formula & functional & minimum adsorbate–surface C–Al distance [angstrom] & longest C-H bond length in the adsorbate [angstrom] & r(C–C) within the adsorbate [angstrom] \\
\hline
surface-bound C2H4 on aluminum-terminated θ-CuAl2(001) & rev-vdW-DF2 & 2.01 & 1.11 & 1.54 \\